Simulation summary

- the gas-phase protolysis Hf(NH2)I3 + NH3 → Hf(NH2)2I2 + HI: ωB97X-D3(BJ) distance between the Hf and I atoms of the reacting bond in the first reactant 2.67 angstrom, MBO of the reacting Hf–I bond in reactant 1 1.16, Hirshfeld charge of Hf in the first reactant 0.51 e, internuclear distance of the reacting H–N bond in the second reactant 1.01 angstrom, MBO of the reacting H–N bond in reactant 2 1.00
- ligand-exchange intermediate for HfI4(g) + BCl3(g) → HfClI3(g) + BCl2I(g), singlet state, old and new bonds both present: ωB97X-D3(BJ) r(Hf–I) of the scissile bond 2.95 angstrom, Mayer bond order (MBO) of the Hf–I bond cleaved during the reaction 0.56, r(B–Cl) of the scissile bond 1.88 angstrom, Mayer bond order (MBO) of the B–Cl bond cleaved during the reaction 0.96, separation of the hafnium and chlorine atoms between which the reaction forms a bond 2.69 angstrom, Hf–Cl Mayer BO (bond made in the reaction) 0.42